Within HSE06, the (110) surface plane of cubic Ti-V-Mo-Co compound TiVMoCo (F-43m) (thickness t = 6.3 Å) is found to have an electronic density of states near the Fermi level (within about 0.2 eV) of 0.617 states/eV per atom.